Compound & Symmetry & System & Theory & Remark & Result \\
\hline
NiIrGe$_{2}$ & Pmc2$_{1}$, #26 & - & r²SCAN & - & unscreened plasma energy of free electrons 3.53 eV; least unscreened plasma energy over polarisations 2.76 eV; lowest plasmon 19.78 eV; sunlight absorbed by an opaque piece 48 %; daylight through a 10 nm film 24 %; width of hyperbolic range 0.00 eV \\
CoSO4 & Pnma & - & r2SCAN+U shifted to the HSE06 gap & - & onset of direct absorption at 1 per μm 5.04 eV; calculated onset above band gap 0.02 eV; onset of direct absorption at 10 per μm 5.65 eV; direct absorption at 589 nm 0.00 per μm; efficiency of an ideal solar cell 0.5 μm thick by direct absorption 0.0 % \\
AuGaSe$_{2}$ & I$\bar{4}$2m, #121 & - & r2SCAN+rVV10 & - & distance to the next valence band 0.00 eV \\
La4BiSe3 & I4/mmm & - & r2SCAN+rVV10 & - & colour CIELAB (L*) 54; colour CIELAB (a*) -1; colour CIELAB (b*) -1; colour CIELAB (C*) 2 \\
Zr$_{2}$Mn$_{3}$Al & C2/m, #12 & - & r²SCAN & metallic, and in good metals electrons carry most of the heat & bulk over shear modulus 1.14; longitudinal sound speed 5.64 km/s; transverse sound speed 3.59 km/s; mean sound speed 3.94 km/s; Debye temperature 457 K; minimum lattice thermal conductivity 1.1 W/(m K) \\
Mg$_{2}$Hf$_{3}$Zn$_{2}$ & Cmmm, #65 & - & r²SCAN & - & density 8.40 g/cm³ \\
Mn$_{3}$NpO$_{6}$F$_{2}$ & C2/m, #12 & recoil-free γ-ray resonance absorption by neptunium-237 & r²SCAN & - & isomer shift against NpAl2 (Np) -53 mm/s \\
CuScSb$_{2}$S$_{5}$ & Cmc2$_{1}$, #36 & - & r2SCAN+rVV10 & - & electrons per atom (filled shells, Cu 3d) 9.7; band centre from the valence band top (filled shells, Cu 3d) -2.08 eV; electrons per atom (filled shells, Sc 3d) 1.7; electrons per atom (filled shells, Sb 5s) 1.9; band centre from the valence band top (filled shells, Sb 5s) -8.74 eV; electrons per atom (filled shells, Sb 5p) 2.4 \\